DFT results

According to HSE06, the (11-20) surface of Rb2K2CdP2 (R-3m) (8.7 Å film) has an electron affinity of 2.2 eV. According to HSEsol, In_Mg (4-fold site) in Mg9Si5 (magnesium silicide) (P6_3/m) (1 out of 18) has a density of states within about 0.4 eV of the Fermi level of 0.193 states/eV per atom. According to r2SCAN+SOC, V_Ir (q = 0) (site 2 of 3) in Ir5GaAl4 intermetallic (P4/mmm) (40-atom supercell, elemental reference states) has a formation energy of 1.4 eV. According to r2SCAN+D3(BJ), HfSe2Te2Zr (P-3m1) has a lattice constant a of 3.874 Å and a lattice constant c of 26.02 Å. At the HSE06 level, a (110)-oriented slab of SrLaAgIn intermetallic (thickness of about 8 Å, with substitution of the outermost In by Zn) shows a calculated band gap of 0.0 eV. At the rMS-RPBEl level, YAlSi (P-62m) (remark: doubtful: it includes the strain energy of another functional's geometry) shows a formation energy of -0.6 eV/atom. According to r2SCAN, RbScIn2Cl6 (rubidium scandium indium chloride) (R3) has a calculated widest gap near the Fermi level of 3.082 eV and a calculated gap between filled and empty levels of 3.082 eV. At the HSE06 level, In_Sn in La6SnBi intermetallic (P4/mmm) (1 out of 4) shows a density of states within about 0.4 eV of the Fermi level of 1.040 states/eV per atom. At the r2SCAN level, the (001) facet of Y2Al3Si2 (yttrium aluminum silicide) (C2/m) (slab thickness = 19.3 Å) shows a mean distance to the nearest neighbour of 2.662 Å, a distance between the film's outermost nuclei of 17.78 Å and a shortest distance between two atoms of 2.371 Å. According to PBEsol, CNSc4 (P2/m) has a density of states within about 0.4 eV of the Fermi level of 0.832 states/eV per atom. According to vdW-DF-C09, the (0001) facet of Nb3Se4 (niobium selenide) (P6_3/m) (slab thickness = 3.4 Å) (remark: doubtful: it includes the strain energy of another functional's geometry) has a surface energy of 0.9 J/m2. According to HSE06, V_Ru (q = 0) in MoRu4Al3 intermetallic (P4/mmm) (cell size N_atoms = 32) has a density of states within about 0.4 eV of the Fermi level of 0.264 states/eV per atom. According to rVV10, a sheet of Sn2HfF8 (C2/m) (1 layer) has an electron affinity of 2.0 eV. At the PBEsol level, V_Ba (q = 0) (8-fold site) in Ba5Au2Ga intermetallic (I4/mcm) (cell size N_atoms = 32) shows a density of states within about 0.4 eV of the Fermi level of 1.008 states/eV per atom. At the PBEsol level, NiPt3Cu12 intermetallic (Im-3m) shows a volume of 12 Å³/atom. According to vdW-DF-cx, Sb_Ti in NiAs-type SeTi (1 out of 18) has a density of states within about 0.4 eV of the Fermi level of 0.795 states/eV per atom. At the HSE06 level, a neutral Se vacancy in Ni3Bi2Se2 (I213) (28-atom cell) shows a density of states within about 0.4 eV of the Fermi level of 0.268 states/eV per atom. According to r2SCAN, ScZr5N6 (scandium zirconium nitride) (C2/m) has a lattice constant a of 5.596 Å, a lattice constant b of 9.695 Å, a lattice constant c of 5.600 Å, a density of 6.786 g/cm³, a mean distance to the nearest neighbour of 2.270 Å and a β of the conventional cell of 109.5 °. At the r2SCAN level, the (100) facet of CaAl2Te4 (calcium aluminum telluride) (I422) (slab thickness = 12.0 Å) shows an ionization energy of 5.9 eV. According to r2SCAN+rVV10, K3NaFe2O8 (potassium sodium iron oxide) (P-3m1) has a calculated widest gap near the Fermi level of 1.659 eV and a calculated gap between filled and empty levels of 1.659 eV. According to PBEsol, a neutral Ga vacancy in BiGaO3 (P21/c) (40-atom cell) has a net spin moment of the cell of 1 μB and a largest spin moment on one atom of 0.173 μB. At the PBEsol level, RuIr2Co intermetallic (I-4m2) shows a density of states within about 0.4 eV of the Fermi level of 1.238 states/eV per atom. According to r2SCAN, Ni_Ge in trigonal GeSb4Te7 (1 out of 4) (remark: doubtful: it includes the strain energy of another functional's geometry) has a substitution energy of 0.3 eV. At the PBEsol level, BaMoWO6 (barium molybdenum tungsten oxide) (P312) shows a volume of 15 Å³/atom. At the HSE06 level, the (010) facet of NbWMo4 intermetallic (Cmm2) (slab thickness = 11.2 Å) shows a calculated band gap of 0.0 eV. According to MACE-MPA-0 (machine-learned potential), the (110) facet of Ba2As (barium arsenide) (Fm-3m) (slab thickness = 8.2 Å) has a surface energy of 0.3 J/m2. According to r2SCAN, Au_Mg (q = 0) in MgAu5Al intermetallic (P4/mmm) (cell size N_atoms = 28) has a density of states within about 0.4 eV of the Fermi level of 0.290 states/eV per atom. According to r2SCAN+rVV10, Ni4AgAl5 intermetallic (P4/mmm) has a volume of 13 Å³/atom. According to HSE06, Ge3Te4 (R-3m) has a density of states within about 0.4 eV of the Fermi level of 0.438 states/eV per atom. At the HSE06 level, the (100) facet of Al2As2GaP (Immm) (slab thickness = 7.2 Å) (remark: doubtful: this k-mesh is coarse for a metal) shows a work function of 5.1 eV. At the PBEsol level, V_Ga (q = 0) in Co2GaGe (cobalt gallium germanide) (Fm-3m) (32-atom supercell, elemental reference states) (remark: doubtful) shows a formation energy of 1.0 eV. According to PBEsol, Zr_Ta in beta-NOTa (1 out of 8) has a substitution energy of 0.4 eV.